crystal & case & theory & remark & result \\
\hline
(110) surface of tungsten carrying 0.9 F per nm² on the terrace & etch step *WO2F + *F → WO2F2(g) (the W is an adatom, and takes F from the terrace), lateral cell area of 1.13 nm² & r2SCAN+rVV10 & the saddle may be that of another motion & transition-state Bader charge of the reacting W atom 1.79 e; transition-state Bader charge of the reacting F atom -0.70 e \\
SiO₂(101) (α-cristobalite, 4.9 single silanols/nm²) & reaction O-W(NtBu)2(NMe2)* + N2H4 → O-W(NtBu)2(NHNH2)* + HNMe2 (co-reactant's ligand exchange; following O-H* + W(NtBu)2(NMe2)2 → O-W(NtBu)2(NMe2)* + HNMe2; the grafted W is bonded to one O of the surface), periodic cell with a 1.63 nm² cross section & r2SCAN+rVV10 & charges from the smooth valence density & transition-state Bader charge of the reacting tungsten atom 2.53 e; transition-state Bader charge of the reacting hydrogen atom 0.50 e \\